DFT results

| crystal | system | theory | remark | result |
|---|---|---|---|---|
| non-crystalline SiOCN with 11 atom % H (represented by Si40O40N18C10H14) | one Ar atom, at the diffusion bottleneck of one supercell, ring containing 11 Si, 2 C, 2 N and 7 O, centred 2.28 Å from the nearest atom of the undistorted network, closest approach Ar···H 2.42 Å | PBE0-D3(BJ) on r2SCAN+rVV10 geometries | not checked against measurements; the glass is a bond-switching model | ETS − E_gas for permeation (TS: highest point of the easiest path through the glass, gas: free-gas reference state) 0.30 eV; activation energy for diffusion, from the most stable site to the top of the easiest path through the glass 0.55 eV |
| SiO2 (amorphous) | one NO molecule | r2SCAN+rVV10 | not checked against measurements; a learned potential made the glass; the search can miss sites where the gas takes an electron or reacts | median percolation barrier for permeation through 5 glass cells, each measured from the free gas 0.50 eV; permeation barrier height ΔE‡ + ΔZPE (highest point of the easiest path through the glass minus the free gas, median of 5 cells) 0.55 eV; overall diffusion barrier along the optimal minimum-energy path (MEP) through the glass, referenced to the lowest-energy site (5-cell median) 0.86 eV; migration energy Em including zero-point energy (highest point of the easiest path across the glass, relative to the most stable site, 5-cell median) 0.87 eV |